{"formula": "F-decorated O vacancy close to the interface of Si4O5N2 on Si(001)", "case": "0.3 Å into the a-Si4O5N2 from interface 1", "xc": "DFT-HSE06", "remark": "one site in one model; not checked against measurements", "binding energy (positive if bound) relative to interstitial F 4.7 Å into the amorphous Si4O5N2 (Fermi level at mid-gap of Si) [eV]": 0.91, "binding energy (positive if bound) relative to interstitial F 4.7 Å into the amorphous Si4O5N2 (Fermi level at the CBM of Si) [eV]": 0.58}